Computed values

α-cristobalite SiO2(101) with 4.9 single silanols per nm², band of the symmetric B-O stretch of OH bonded to B (mixed with the Si-O stretch of O bonded to B and Si; motion of the slab's own bonds; one mode per cell) at the reacting site before the step B-O-H* + HfCl4 → B-O-HfCl3* + HCl (earlier: BCl3 binds at O-H and loses Cl as HCl, then H2O replaces the grafted group's Cl with OH, releasing HCl (twice)), 1.6 nm² cell | rev-vdW-DF2 | mean length of the stretching bonds 1.380 Å